Calculated properties

With SCAN, we obtain for ordered SnSb0.5As0.5 [P4/mmm, No. 123] (remark: doubtful: it includes the strain energy of another functional's geometry) a ΔE_mix vs. Fm-3m SnAs and Fm-3m SnSb of 41.47 meV per atom.
With AM05, we obtain for ordered SnSb0.25As0.75 [Pm-3m, No. 221] (remark: doubtful: it includes the strain energy of another functional's geometry) a ΔE_mix vs. Fm-3m SnAs and Fm-3m SnSb of 30.03 meV per atom.